DFT results

| Formula | System | Functional | Si–Ge bond length to the surface before the recoil [Å] | Si–O bond length to the surface before the recoil [Å] | Mean d_O-Si to the surface prior to the kick [Å] | Mean internal Si-O bond length of the group before the kick [Å] | sum of Bader charges over the group's atoms prior to recoil [e] | Mean Bader charge ⟨q_O⟩ of its bonding partners before the recoil [e] |
|---|---|---|---|---|---|---|---|---|
| Si0.5Ge0.5(100)-(2×1), with one H on each dimer atom, then modified (added O: 3.3 per nm²) | recoil ejection of SiO2 from the surface, kick along the outward normal to the group SiO2 as a whole with ligands that it shared with its neighbours, which has 1 Si-Ge, 1 Si-O and 2 O-Si bonds to the surface and whose Si lies 2.69 Å below the highest atom, 1.22 nm² cell at 0 K | r2SCAN meta-GGA | 2.31 | 1.63 | 1.65 | 1.63 | -0.68 | -1.65 |